First-principles data

compound	space group	method	result
Mg3Se2S	P-3m1	r2SCAN+rVV10	density ρ 3.76 g cm⁻³; decomposition energy (negative if stable) 11 meV atom⁻¹; cohesive energy 3.86 eV/atom
trigonal BeHfN2	P3m1	r2SCAN meta-GGA	density ρ 8.61 g cm⁻³; decomposition energy (negative if stable) 154 meV atom⁻¹; cohesive energy 6.38 eV/atom
GdHg7Zn8PSe8S7	Cm	r2SCAN+rVV10	density ρ 6.55 g cm⁻³; decomposition energy (negative if stable) 119 meV atom⁻¹; cohesive energy 2.80 eV/atom
triclinic Tl2Ba5Mn5(SO4)12	P1	r2SCAN+U	density ρ 4.03 g cm⁻³; decomposition energy (negative if stable) 27 meV atom⁻¹